{"formula": "α-Al2O3", "case": "technetium at the aluminum position, charge-state-specific ground-state geometry", "xc": "DD-r2SCAN", "remark": "the supercell may bias an open shell's anisotropy; not checked against measurements", "minimum principal component of the elastic dipole tensor, charge state -1, Fermi level at the valence band maximum (positive for expansion) [eV]": 11.0, "middle eigenvalue of the elastic dipole tensor, charge state -1, EF at the valence band maximum (positive for lattice expansion) [eV]": 19.8, "highest elastic dipole principal value for the defect with charge -1, Fermi level at the top of the valence band (expansion positive) [eV]": 19.8}
{"formula": "4H-SiC", "sg": "P63mc", "case": "B on Si's site next to Be on Si's site, in its lowest form at each charge", "xc": "DFT (r2SCAN)", "remark": "not checked against measurements", "lowest eigenvalue of the elastic dipole tensor in charge state 0 (positive for lattice expansion) [eV]": -14.3, "intermediate eigenvalue of the elastic dipole tensor in charge state 0 (positive for lattice expansion) [eV]": -7.9, "P1 in the 0 charge state (elastic dipole principal values ordered P1 ≥ P2 ≥ P3, positive for dilatation of the crystal) [eV]": -3.6}